Simulation summary

When (001) cleavage of BaTiO3 (barium titanium oxide) [P4mm, #99] (tetragonal perovskite, cut across a 1.97 Å interlayer spacing, O outermost on one fracture surface and Ba on the other) is calculated with DFT (r2SCAN) (remark: in r2SCAN the structure is unstable, or nearly so, even before it's strained), the largest local moment μ_max for a cleavage gap opened by 3.6 Å without relaxation is 0.08 μ_B.

When a freestanding 0.62 nm (110) film of CoSi (cobalt monosilicide) [P2_13, #198] (12-layer slab, both surfaces Si-terminated, cut 0.58 Å above the underlying Co/Si layer, ordered O overlayer at 3.7 atoms/nm² on the upper surface only) is calculated with DFT (r2SCAN) (remark: magnetic here, unlike the bulk, perhaps spuriously; functionals differ widely on its moments), the highest atom-resolved magnetic moment is 1.06 μ_B, the minimum local magnetic moment (negative if antiparallel to the largest) is -0.03 μ_B and the net magnetic moment per 17-atom cell (sum of atomic moments) is 4.42 μ_B.

When a free-standing [110] nanowire (d = 1.09 nm) of Al3Ru2 [I4/mmm, #139] (30 atoms/cell, cell formula Al18Ru12) is calculated with DFT (r2SCAN) (remark: magnetic here, unlike the bulk, perhaps spuriously; functionals differ widely on its moments; its moments gain little, and may vanish with more k-points), the highest atom-resolved magnetic moment is 0.25 μ_B, the minimum local magnetic moment (negative if antiparallel to the largest) is -0.18 μ_B and the net magnetic moment per 30-atom cell (sum of atomic moments) is 0.20 μ_B.

We ran DFT (r2SCAN) on a free-standing [100] nanowire (d = 1.02 nm) of TiSi (titanium monosilicide) [Pnma, #62] (36 atoms/cell, cell formula Ti18Si18) (remark: magnetic here, unlike the bulk, perhaps spuriously; functionals differ widely on its moments) and found that its highest atom-resolved magnetic moment is 0.55 μ_B, its minimum local magnetic moment (negative if antiparallel to the largest) is -0.21 μ_B and its net magnetic moment per 36-atom cell (sum of atomic moments) is 1.75 μ_B.

When a free-standing [111] nanowire (d = 0.77 nm) of AlSc [Pm-3m, #221] (14 atoms/cell, cell formula Al7Sc7) is calculated with PBEsol on rescaled r2SCAN geometries (remark: partly reconstructed from the ideal cut), the highest atom-resolved magnetic moment is 0.29 μ_B, the minimum local magnetic moment (negative if antiparallel to the largest) is -0.25 μ_B and the net magnetic moment per 14-atom cell (sum of atomic moments) is 0.13 μ_B.

When a freestanding 0.2 nm (010) film of Ru2Si [Pnma, #62] (1-atom-thick layer) is calculated with DFT (r2SCAN) (remark: magnetic here, unlike the bulk, perhaps spuriously), the highest atom-resolved magnetic moment is 1.93 μ_B, the minimum local magnetic moment (negative if antiparallel to the largest) is -0.11 μ_B and the net magnetic moment per 6-atom cell (sum of atomic moments) is 6.94 μ_B.

When a free-standing 0.79 nm diameter [110] nanowire of Al3Hf [I4/mmm] (D022 structure, 16 atoms per repeat, as Al12Hf4) is calculated with DFT (r2SCAN) (remark: magnetic here, unlike the bulk, perhaps spuriously; another spin state competes), the highest atom-resolved magnetic moment is 0.08 μ_B, the minimum local magnetic moment (negative if antiparallel to the largest) is 0.00 μ_B and the net magnetic moment per 16-atom cell (sum of atomic moments) is 0.20 μ_B.

When a free-standing [100] nanowire (d = 0.83 nm) of Nb3Al (triniobium aluminide) [Pm-3n, #223] (16 atoms/cell, cell formula Al4Nb12) is calculated with DFT (r2SCAN) (remark: magnetic here, unlike the bulk, perhaps spuriously; another spin state competes; another spin state is nearly tied, and may conduct very differently), the highest atom-resolved magnetic moment is 0.41 μ_B, the minimum local magnetic moment (negative if antiparallel to the largest) is -0.28 μ_B and the net magnetic moment per 16-atom cell (sum of atomic moments) is 0.09 μ_B.

We ran DFT (r2SCAN) on a free-standing [10-10] nanowire (d = 1.66 nm) of MoP (molybdenum monophosphide) [P-6m2, #187] (84 atoms/cell, cell formula Mo42P42) (remark: magnetic here, unlike the bulk, perhaps spuriously; functionals differ widely on its moments) and found that its highest atom-resolved magnetic moment is 1.28 μ_B, its minimum local magnetic moment (negative if antiparallel to the largest) is -1.23 μ_B and its net magnetic moment per 84-atom cell (sum of atomic moments) is 2.04 μ_B.

When cleavage through a sheet of Co on Ru sites in the (0001) plane of Ru [P63/mmc] (15.79 Co per nm² or 1 per primitive cell of the plane, neutral cell, cut between atomic planes 2.13 Å apart) is calculated with DFT (r2SCAN), the largest site magnetic moment with the two halves moved rigidly far apart is 2.05 μ_B.

When a free-standing [110] nanowire (d = 1.19 nm) of ScAl2 [Fd-3m, #227] (33 atoms/cell, cell formula Al22Sc11) is calculated with DFT (r2SCAN) (remark: magnetic here, unlike the bulk, perhaps spuriously), the highest atom-resolved magnetic moment is 0.54 μ_B, the minimum local magnetic moment (negative if antiparallel to the largest) is -0.01 μ_B and the net magnetic moment per 33-atom cell (sum of atomic moments) is 3.74 μ_B.

When a freestanding 0.22 nm (0001) film of TaSi2 (tantalum disilicide) [P6_222, #180] (1-atom-thick layer) is calculated with RPBE on rescaled r2SCAN geometries (remark: the relaxation wasn't fully converged), the highest atom-resolved magnetic moment is 0.82 μ_B, the minimum local magnetic moment (negative if antiparallel to the largest) is 0.01 μ_B and the net magnetic moment per 3-atom cell (sum of atomic moments) is 0.84 μ_B.

We ran PBEsol on rescaled r2SCAN geometries on a free-standing 2.04 nm diameter [100] nanowire of WSi2 [I4/mmm] (78 atoms per repeat, as W26Si52) (remark: functionals differ widely on its moments; its moments gain little, and may vanish with more k-points) and found that its highest atom-resolved magnetic moment is 0.00 μ_B.